First-principles data

DD-r2SCAN predicts that the Mg_Al defect in theta-Al2O3 [C2/m] (minimum-energy configuration at every charge state) (remark: not checked against measurements) has a transition level above valence band (0/-1) of 1.72 eV, a pressure coefficient of the transition level's height above the valence band (0/-1) of -6 meV/GPa and a pressure coefficient of the transition level's depth below the conduction band (0/-1) of 52 meV/GPa. As measured, Al2O3 (phase not stated) has a defect level above the valence band of 0.7 eV (for Mg, acceptor on Al site, hole release energy).

HSE06 on r2SCAN geometries gives interstitial Mg in amorphous SiBCN containing 8% H (averaged over cells with only the lowest-energy site of each counted) (remark: not checked against measurements; the glass is a bond-switching model; the guest binds to a flaw of the glass in some cells; a charge between them is left out, as it didn't stay on the guest) a transition level above valence band (+2/0) of 0.71 eV.

r2SCAN+rVV10 + SOC predicts that substitutional defect Mn_W in an unsupported 2H-WS2 sheet one monolayer thick (remark: such values missed their lab check) has a transition level above valence band (+1/0) of 0.26 eV, a transition level below conduction band (+1/0) of 1.45 eV, a transition level relative to the vacuum level (+1/0) of -5.46 eV, a transition level above valence band (0/-1) of 1.28 eV, a transition level below conduction band (0/-1) of 0.44 eV and a transition level relative to the vacuum level (0/-1) of -4.45 eV.

G0W0 from r2SCAN + r2SCAN relaxation energies predicts that the Be_C defect in cubic diamond (C) (remark: the host's gap may be too narrow; not converged with the cell's size; not checked against measurements) has a transition level above valence band (0/-1) of 1.31 eV.